First-principles data

crystal & space group & functional & result \\
\hline
Ag1 Cl6 Eu1 K2 & R-3m, No. 166 & r2SCAN+rVV10 & magnetisation 0.23 T; spin polarisation at Fermi level 100 % \\
As1 Cl2 Hg2 & C2/m, No. 12 & r2SCAN+rVV10 & nearest neighbours (As–As) 2.40 Å; nearest neighbours (Hg–Cl) 2.41 Å; nearest neighbours (Hg–As) 2.49 Å \\